1. two-layer HfSSe on ZrS2 heterostructure in the AbC AcB stacking, with S-Hf-Se sequence from the bottom in the top layer, sites lettered from the bottom, anions in capitals, strained to a common lattice: rev-vdW-DF2 (remark: not checked against measurements) electrostatic potential step (vacuum above minus below) 47.9 mV, interlayer shear mode of rigid layers 14.8 cm-1, interlayer breathing mode of rigid layers 34.8 cm-1